Q: What does r2SCAN+rVV10 give for MgCdS2 (P3m1) (temperature: 300)?
A: The lattice thermal conductivity in its best direction at 300 K by the Boltzmann equation in r2SCAN is 10.74 W/(m K), the mean lattice thermal conductivity with one isotope of each element at 300 K by the Boltzmann equation in r2SCAN is 8.38 W/(m K), the share of the heat-carrying phonons' scattering that is by four-phonon collisions at 300 K by the Boltzmann equation in r2SCAN is 20.2 %, the free path beyond which half of the heat is carried at 300 K by the Boltzmann equation in r2SCAN is 34.8 nm, the lattice thermal conductivity along a at 300 K by the Boltzmann equation in r2SCAN is 10.74 W/(m K) and the lattice thermal conductivity along b at 300 K by the Boltzmann equation in r2SCAN is 10.74 W/(m K).